Computed values

Task: estimate the r2SCAN result for BeAlAsTe [P3m1].
Answer: density 4.33 g/cm3, formation energy with respect to competing phases 28 meV atom⁻¹ and atomization energy per atom 3.65 eV per atom

Task: estimate the r2SCAN result for ZrNb3O8 [P-4m2].
Answer: density 5.47 g/cm3, formation energy with respect to competing phases 66 meV atom⁻¹, atomization energy per atom 6.94 eV per atom and density of states at the Fermi level 0.15 per eV per atom

Task: estimate the r2SCAN result for Cu3Zn2Ga [P2/c].
Answer: density 8.55 g/cm3, formation energy with respect to competing phases 18 meV atom⁻¹, atomization energy per atom 3.02 eV per atom and density of states at the Fermi level 0.25 per eV per atom

Q: What does r2SCAN+U give for Rb2TiO3 [Cmce]?
A: The density is 3.70 g/cm3 and the formation energy with respect to competing phases is 12 meV atom⁻¹.

Task: estimate the r2SCAN result for ScIr(BO3)2 [R-3].
Answer: density 6.11 g/cm3, formation energy with respect to competing phases 74 meV atom⁻¹ and atomization energy per atom 6.48 eV per atom

Task: estimate the r2SCAN result for Mg5Al6O14 [P-1].
Answer: density 3.61 g/cm3, formation energy with respect to competing phases 50 meV atom⁻¹ and atomization energy per atom 5.95 eV per atom

Q: What does r2SCAN give for ThPt15In2Sn2 [P2/m]?
A: The density is 17.95 g/cm3, the formation energy with respect to competing phases is 27 meV atom⁻¹, the atomization energy per atom is 5.67 eV per atom and the density of states at the Fermi level is 0.47 per eV per atom.

Q: What does r2SCAN give for SmAcBe2O5 [P2_1/c]?
A: The density is 7.59 g/cm3 and the formation energy with respect to competing phases is 29 meV atom⁻¹.